According to r²SCAN, silicon (space group Fd-3m) with a substitutional manganese concentration of 1.5×10²¹ atoms/cm³ (3.12 at.%) (ordered neutral dopants, r2SCAN lattice parameters of the pristine host, site symmetry -43m) (remark: not checked against measurements) has a mean nearest-neighbor distance of Mn of 2.419 Å, a displacement of Mn from the lattice site of 0.00 Å, a magnetic moment per dopant of 3 μB and a mean nearest-neighbor distance of the replaced atom in the undoped host of 2.357 Å.